DFT results

Task: estimate the LDA result for the (10-11) Ga2Ir2Ta2Zr surface in R-3m, #166 (slab thickness = 11.1 Å).
Answer: theoretical bandgap energy 0.00 eV

Task: estimate the HSE06 result for a neutral Zn interstitial in Ba2Pt3Zn6 in P31m (33-atom cell, from the pure elements) (remark: doubtful: it includes the strain energy of another functional's geometry).
Answer: defect formation enthalpy ΔH_f 0.05 eV